{"compound": "Pt6Si5 (platinum silicide)", "space_group": "P21/m, no. 11", "method": "r2SCAN", "elastic constant (C11) [GPa]": 298, "elastic constant (C12) [GPa]": 164, "elastic constant (C13) [GPa]": 137, "elastic constant (C22) [GPa]": 254, "elastic constant (C23) [GPa]": 135, "elastic constant (C33) [GPa]": 369}
{"compound": "YCoP (yttrium cobalt phosphide)", "space_group": "P63/mmc, no. 194", "method": "r2SCAN", "elastic constant (C11) [GPa]": 253, "elastic constant (C12) [GPa]": 124, "elastic constant (C13) [GPa]": 73.7, "elastic constant (C33) [GPa]": 173, "elastic constant (C44) [GPa]": 63.0}
{"compound": "ZnCrPuO6 (zinc chromium plutonium oxide)", "space_group": "P-31c, no. 163", "method": "r2SCAN", "effective density of valence states at 300 K [per cm³]": 3.8e+20, "distance to the next valence band of its spin [eV]": 0.00, "distance to the valence top of the other spin [eV]": 1.12}
{"compound": "Rb2SrCd2O4 (rubidium strontium cadmium oxide)", "space_group": "C2/m, no. 12", "method": "r²SCAN shifted to the HSE06 gap", "refractive index at long wavelengths": 1.86, "electronic permittivity": 3.45, "refractive index at 589 nm": 1.93, "birefringence at long wavelengths": 0.186, "birefringence at 589 nm": 0.216, "onset of direct absorption at 1 per μm [eV]": 2.76}
{"compound": "Bi2FeGaO6 (bismuth iron gallium oxide)", "space_group": "Cm, no. 8", "method": "r²SCAN+U", "electron density of states mass [m_e]": 0.42, "effective density of conduction states at 300 K [per cm³]": 6.7e+18, "distance to the next conduction band of its spin [eV]": 0.35, "hole mass [m_e]": 1.3, "hole density of states mass [m_e]": 1.7, "effective density of valence states at 300 K [per cm³]": 5.8e+19}
{"compound": "Y-Mg-Pd compound YMg11Pd", "space_group": "C2/m, no. 12", "method": "r2SCAN", "absorption of a small sphere in water (400 to 700 nm) [μm²/μm³]": 13, "absorption of a small sphere in water (700 to 1350 nm) [μm²/μm³]": 3.7}
{"compound": "La4PdSe2S", "space_group": "P2/m", "method": "r²SCAN+rVV10", "volume [Å³ per atom]": 27.4}
{"compound": "TiNi9Sb2 (titanium nickel antimonide)", "space_group": "P4/mmm, no. 123", "method": "r2SCAN", "field gradient Vzz (Ti) [×10²¹ V/m²]": 1.11, "field gradient's asymmetry (Ti)": 0.00, "quadrupole coupling size (Ti) [MHz]": 6.64, "highest NQR line (Ti) [MHz]": 1.42, "field gradient Vzz (Sb) [×10²¹ V/m²]": 2.54, "field gradient's asymmetry (Sb)": 0.00}